RPBE ΔSCF on r2SCAN+rVV10 geometries predicts that a surface W atom (bonded to 10 W, and to C and W of the adsorbate; level with the adsorbate-free surface's top heavy atom) beside the adsorbed product of the step W(CO)5* → W(CO)4* + CO* (earlier: W(CO)6 dissociates at its bond to CO) on W(110) (clean surface) (surface coverage 0.88 nm⁻²) (remark: its lab check passed, but had no case like this; the product may have lower forms) has a core-level W 4f7/2 binding energy (from the Fermi level, calibrated to one measured line) of 31.04 eV and a core-level W 4f7/2 binding-energy shift (relative to the substrate's own line) of -0.35 eV.